DFT results

Compound  Symmetry  Method  Equilibrium volume V$_0$ within the random phase approximation (RPA) [Å^3/atom]
Li2MgCdHfO5  Cm  the RPA on the volume (on r²SCAN's orbitals)  10.43